zavaritskite (BiOF) by HSE06 -> calculated band gap 4.55 eV [measured: band gap = 3.4 eV]
NdBeON (P63mc) by r2SCAN -> volume per atom 16.2 A^3/atom
Ag2S (Cmcm) by r2SCAN -> net spin moment 0.00 μB/atom
Ir/Re/Ru(0001) surface (T = 150 °C, p = 100 Pa) by VASP (RPBE) (remark: counted from water less hydrogen) -> energy of adsorbed oxygen 1.52 eV
Pd on Pd(100) at −2% strain, at 368 K and 0.001 ML/s by VASP (PBE) -> surface diffusion barrier on terraces 0.698 eV, decimal logarithm of the island density per square centimetre 12.24, bare seed fraction at 1 ML 32.5 %, atoms exchanged into the seed 0.0 %
CsIrPb4(001) slab (P4/nbm) by PBE -> work function 1.31 eV
Rb3CaH5 (P4/mmm) by r2SCAN -> net spin moment 0.00 μB/atom
GaAs, doped with 10^20.65 cm⁻³ Be and 10^20.05 cm⁻³ Te, grown at 1000 °C with anion share 0.7 and 10^−1.5 bar of hydrogen, annealed at 425 °C by our DFT code (r2SCAN) -> log10 of the free hole concentration p in cm⁻³ 20.52, base-10 logarithm of the compensating charge per cubic centimeter 19.22, log₁₀ solid solubility (cm⁻³) 20.81, dopant supersaturation -0.139 eV
Ca2Au2Pb (P4/mbm) by PBE -> ΔHf -0.71 eV atom⁻¹
Na3TaCl2F6 (P21) by r2SCAN+rVV10 -> density ρ 3.54 g/cc, formation energy ΔEcp relative to the most competing phases 39 meV per atom, cohesive energy of the solid 4.64 eV atom⁻¹
ThPtZn (Pnma) by PBEsol -> net spin moment 0.00 μB/atom
H–Si(NH)–O–Si(O)(O)–OCH3 dimers at +2% strain by PBE -> strain and steric energy 1.01 eV per dimer, ionisation energy 3.82 eV